DFT results

Crystal; Space group; Functional; Remark; Ta3Rh5–Ta3Co5 mixing energy (Cmmm endmembers as reference) [meV atom⁻¹]
Ta3Co4Rh; Cmmm; LDA; doubtful: it includes the strain energy of another functional's geometry; 7.653